First-principles data

intermetallic BaPdCuGa2(110) surface (P4/nmm), 4.4 Å film by PBEsol -> N(E) within ~0.2 eV of E_F 0.425 states/eV per atom
intermetallic Ir3Zn(100) surface (Imm2), 8.2 Å film by LDA -> N(E) within ~0.2 eV of E_F 0.958 states/eV per atom
Sc4AuGa3 (P4/mmm) by PBEsol -> N(E) within ~0.2 eV of E_F 0.722 states/eV per atom, modulus of rigidity (Hill average) 38.36 GPa, VRH-averaged elastic modulus E 101.0 GPa, c11 117.2 GPa, c12 79.46 GPa, c13 80.83 GPa
Ba2MoO4 (I4/mmm), (001) surface, 13.5 Å film by r2SCAN -> N(E) within ~0.2 eV of E_F 0.452 states/eV per atom
nickel telluride Ni8Te (I4/mmm), (001)-oriented surface, 3.6 Å film by r2SCAN -> N(E) within ~0.2 eV of E_F 1.100 states/eV per atom, degree of spin polarisation around E_F -68.36 %, maximum local spin moment 0.683 μ_B
intermetallic Mn3Pt2Ni5(110) surface (Pmmm), 4.2 Å film by HSE03 -> N(E) within ~0.2 eV of E_F 0.283 states/eV per atom, degree of spin polarisation around E_F -15.80 %, maximum local spin moment 4.217 μ_B
LaYS2 (R-3m), (11-20) surface, 7.9 Å film by MS-PBEl -> N(E) within ~0.2 eV of E_F 0.560 states/eV per atom
DyAu2In (Fm-3m) by WC -> N(E) within ~0.2 eV of E_F 4.426 states/eV per atom, average Fermi velocity 0.922 10⁵ m/s, degree of spin polarisation around E_F -90.09 %, maximum local spin moment 4.736 μ_B
NbPtS2Se2 (Pm), nanosheet, 3 layers by r²SCAN+D3(BJ)+SOC -> N(E) within ~0.2 eV of E_F 0.524 states/eV per atom
intermetallic Y3Au2Ga (P4/mmm) by HISS -> N(E) within ~0.2 eV of E_F 0.430 states/eV per atom
intermetallic YCo2Ga2(100) surface (I4/mmm), 8.0 Å film by r2SCAN -> N(E) within ~0.2 eV of E_F 1.036 states/eV per atom
intermetallic ScRu2Bi(110) surface (Fm-3m), 6.8 Å film by r2SCAN -> N(E) within ~0.2 eV of E_F 0.844 states/eV per atom
AuPb3 (I-42m), (101) surface, 8.0 Å film by HSE06 (remark: doubtful) -> N(E) within ~0.2 eV of E_F 0.366 states/eV per atom
SrPt2ZnGe, (100) film, about 9 Å thick (on the ordered crystal's own axes), with Pd for the outermost Pt by r2SCAN (remark: doubtful) -> N(E) within ~0.2 eV of E_F 0.448 states/eV per atom
Hf3ZrPd2 (P4mm), (110) surface, 9.3 Å film by rev-vdW-DF2 -> N(E) within ~0.2 eV of E_F 0.905 states/eV per atom
intermetallic MoNiCu(11-20) surface (P-6m2), 8.2 Å film by LDA -> N(E) within ~0.2 eV of E_F 1.105 states/eV per atom
intermetallic Fe2Pd8Au, (001) thin film, about 12 Å thick (on the ordered crystal's own axes), with Ni for the outermost Pd by PBEsol -> N(E) within ~0.2 eV of E_F 0.892 states/eV per atom, degree of spin polarisation around E_F -58.89 %, maximum local spin moment 3.325 μ_B
intermetallic Ni2InSn2 (Pmmn) by rev-vdW-DF2 (remark: doubtful) -> N(E) within ~0.2 eV of E_F 0.377 states/eV per atom
intermetallic WCo3Al2(101) surface (P4/mmm), 7.9 Å film by PBEsol -> N(E) within ~0.2 eV of E_F 0.813 states/eV per atom
scandium germanide Sc2Ge (P4/nmm), (001)-oriented surface, 7.4 Å film by HSE06 -> N(E) within ~0.2 eV of E_F 0.192 states/eV per atom
intermetallic Pt6Pd5Ga(001) surface (Immm), 11.7 Å film by r2SCAN -> N(E) within ~0.2 eV of E_F 1.272 states/eV per atom
intermetallic Fe3Co2(110) surface (P4/mmm), 5.9 Å film by HSE06 -> N(E) within ~0.2 eV of E_F 0.280 states/eV per atom, degree of spin polarisation around E_F 1.76 %, maximum local spin moment 3.362 μ_B
magnesium nickel phosphide MgNiP (P4/nmm), (100)-oriented surface, 9.4 Å film by SCAN+rVV10 -> N(E) within ~0.2 eV of E_F 0.578 states/eV per atom
intermetallic VIr3In2(110) surface (P4/mmm), 8.2 Å film by r2SCAN -> N(E) within ~0.2 eV of E_F 0.653 states/eV per atom